Simulation summary

r2SCAN meta-GGA gives amorphous La₂O₃ with one added Ge atom (charge +2, mean over cells' lowest sites) (remark: a learned potential made the glass) a q_Bader(Ge) of 1.19 e and a total magnetic moment of 0.0 μB. r2SCAN meta-GGA predicts that Ge migration by the interstitial mechanism in NiSi2 in Fm-3m has a Q_B(Ge, TS) from Bader charge analysis of -0.37 e, a m_Ge at the TS of 0 μB, a transition-state relaxation volume of 23.7 Å3, a shortest Ge-Si interatomic distance at the saddle point of 2.24 Å and a shortest Ge-Ni interatomic distance at the saddle point of 2.33 Å. r2SCAN meta-GGA predicts that the Bi_{Ge}–Hᵢ pair in diamond-cubic germanium in Fd3̄m (at the measured lattice, charge 0, atom: Ge with 1 H at 1.59 Å, 3 Ge at 2.42 Å and 1 Bi at 3.02 Å, 1.6 Å from the defect) has a QTAIM atomic charge of Ge in the ground state of 0.24 e and a change in Ge Bader charge relative to the perfect crystal of 0.24 e.